Simulation summary

1. tetragonal TiHfN2O in I4mm: LDA hole mass (harmonic mean over directions) 0.528 m_e
2. tetragonal In2La3 in I4/mmm: HSE06 bulk modulus 35 GPa
3. TaFe3Ni2 in Fmm2: BEEF-vdW density of states within about 0.2 eV of the Fermi level 0.825 states/eV per atom, spin polarisation near the Fermi level -48.80 %, largest spin moment on one atom 2.611 μB
4. F in R-3m, at 4 GPa: LDA (remark: without LO-TO splitting) highest zone-center phonon frequency 982 cm⁻¹